Within B2GP-PLYP-D3(BJ)//ωB97X-D3(BJ), the reaction SiH3O(g) + e⁻ → Si(O)H2⁺(g) + H⁻(g) + e⁻ (parent molecule: siloxy radical) (remark: not checked against measurements) is found to have a thermochemical threshold energy at 0 K of 11.17 eV.
Within HISS, an O vacancy near the interface of amorphous Al2O3 on amorphous SiO2 (5.2 Å into the amorphous Al2O3 from interface 1, at a site bonded to 4 Al) (remark: one site in one model; a metastable level in HSE06; the glass itself may hold the carrier; the same calculation in HSE06 missed its lab check) is found to have a transition level above valence band of amorphous Al2O3 (0/-1) of 6.14 eV.